Calculations on P2Se3 in P2_1/m with PBEsol yield a cell volume per atom of 21.6 Å3/atom.
Calculations on AlP2 in P6/mmm with PET-OMat-S (machine-learned potential) yield a cell volume per atom of 16.2 Å3/atom.